Simulation summary

monoclinic CsRbAgP in P2₁/m; hybrid DFT (HSE06); mean distance from the P site to its 2 nearest neighbours: 2.454 Å